Calculated properties

At the rev-vdW-DF2 level, the reaction Al(C2H5)I2* → AlI2* + C2H5* on Al-terminated Al3Ta(110) shows an Al-C separation at the saddle point for the dissociating bond of 3.77 Å, a magnitude of the imaginary vibrational wavenumber at the saddle point, slab kept rigid of 65 cm-1, a net adsorbate charge at the transition state from Bader analysis of -1.26 e and an E_ZPE(TS) − E_ZPE(IS) of -0.04 eV.
According to rev-vdW-DF2, the reaction Al(CH3)2ClF* + RuF4* → Ru(CH3)F4* + Al(CH3)ClF* on the Al-terminated RuAl(100) surface (remark: the barrier may be too low, as DFT didn't follow the whole path) has an Al-C separation at the saddle point for the dissociating bond of 2.28 Å, a dTS(C-Ru), forming bond of 2.27 Å, a magnitude of the imaginary vibrational wavenumber at the saddle point, slab kept rigid of 202 cm-1, a net adsorbate charge at the transition state from Bader analysis of -3.47 e and an E_ZPE(TS) − E_ZPE(IS) of 0.00 eV.
At the rev-vdW-DF2 level, the reaction Al(CH2CHCH2)(N(CH3)2)* → Al(N(CH3)2)* + CH2CHCH2* on Al/Rh-terminated RhAl(110) shows an Al-C separation at the saddle point for the dissociating bond of 3.37 Å, a magnitude of the imaginary vibrational wavenumber at the saddle point, slab kept rigid of 93 cm-1, a net adsorbate charge at the transition state from Bader analysis of 0.80 e and an E_ZPE(TS) − E_ZPE(IS) of -0.03 eV.
At the rev-vdW-DF2 level, the reaction Al(N(CH3)2)(CH3)* → Al(N(CH3)2)* + CH3* on Al/Sc-terminated Al3Sc(111) shows an Al-C separation at the saddle point for the dissociating bond of 2.43 Å, a magnitude of the imaginary vibrational wavenumber at the saddle point, slab kept rigid of 100 cm-1, a net adsorbate charge at the transition state from Bader analysis of -0.79 e and an E_ZPE(TS) − E_ZPE(IS) of -0.05 eV.
At the rev-vdW-DF2 level, the reaction Al(CH3)3* → Al(CH3)2* + CH3* on Al-terminated θ-CuAl2(001) precovered with 1.6 hfac per nm² (1.83 nm² cell, hfac: hexafluoroacetylacetonate) (remark: the barrier may be far too high, as the path may not begin at the reactant's lowest pose; the surface itself rearranges; the layer rearranges into a higher form than its reference, and a lower one may exist) shows an Al-C separation at the saddle point for the dissociating bond of 2.92 Å, a magnitude of the imaginary vibrational wavenumber at the saddle point, slab kept rigid of 47 cm-1, a net adsorbate charge at the transition state from Bader analysis of -0.39 e and an E_ZPE(TS) − E_ZPE(IS) of 0.02 eV.
According to rev-vdW-DF2, the Al(C2H5)I* → AlI* + C2H5* step on the Al-terminated (110) facet of γ-TiAl has an Al-C separation at the saddle point for the dissociating bond of 2.64 Å, a magnitude of the imaginary vibrational wavenumber at the saddle point, slab kept rigid of 48 cm-1, a net adsorbate charge at the transition state from Bader analysis of -0.99 e and an E_ZPE(TS) − E_ZPE(IS) of -0.02 eV.
At the rev-vdW-DF2 level, the reaction Al(EtCp)(CH3)2* → Al(EtCp)(CH3)* + CH3* on Al/Ni-terminated NiAl(110) shows an Al-C separation at the saddle point for the dissociating bond of 2.64 Å, a magnitude of the imaginary vibrational wavenumber at the saddle point, slab kept rigid of 92 cm-1, a net adsorbate charge at the transition state from Bader analysis of -0.17 e and an E_ZPE(TS) − E_ZPE(IS) of 0.03 eV.
At the rev-vdW-DF2 level, the step in which adsorbed AlH(CH3)2Cl and adsorbed Ir(CO)3 react to give adsorbed Ir(CH3)(CO)3 and adsorbed AlH(CH3)Cl on Al/Ir-terminated IrAl(110) shows an Al-C separation at the saddle point for the dissociating bond of 2.16 Å, a dTS(C-Ir), forming bond of 2.50 Å, a magnitude of the imaginary vibrational wavenumber at the saddle point, slab kept rigid of 404 cm-1, a net adsorbate charge at the transition state from Bader analysis of -1.04 e and an E_ZPE(TS) − E_ZPE(IS) of -0.05 eV.